MoTeS (I$\bar{4}$m2) | r²SCAN+D4 | formation energy -0.61 eV per atom